First-principles data

gaseous c-C4HF7, name: heptafluorocyclobutane / G0W0@ωB97X-D3(BJ)//ωB97X-D3(BJ) (remark: not checked against measurements) / IE of occupied level 12, numbered from the top with degenerate levels merged 20.7 eV / IE of occupied level 13, numbered from the top with degenerate levels merged 21.2 eV / IE of occupied level 14, numbered from the top with degenerate levels merged 22.1 eV / IE of occupied level 15, numbered from the top with degenerate levels merged 23.9 eV / IE of occupied level 16, numbered from the top with degenerate levels merged 24.1 eV / IE of occupied level 17, numbered from the top with degenerate levels merged 28.8 eV
gaseous GeEt2, name: diethylgermanium / G0W0@ωB97X-D3(BJ)//ωB97X-D3(BJ) (remark: not checked against measurements) / IE of occupied level 12, numbered from the top with degenerate levels merged 20.6 eV / IE of occupied level 13, numbered from the top with degenerate levels merged 23.9 eV
gaseous n-C3F7I, name: heptafluoro-1-iodopropane / G0W0@ωB97X-D3(BJ)//ωB97X-D3(BJ) (remark: not checked against measurements) / IE of occupied level 12, numbered from the top with degenerate levels merged 20.6 eV / IE of occupied level 13, numbered from the top with degenerate levels merged 21.4 eV / IE of occupied level 14, numbered from the top with degenerate levels merged 22.5 eV / IE of occupied level 15, numbered from the top with degenerate levels merged 23.3 eV / IE of occupied level 16, numbered from the top with degenerate levels merged 24.7 eV / IE of occupied level 17, numbered from the top with degenerate levels merged 26.7 eV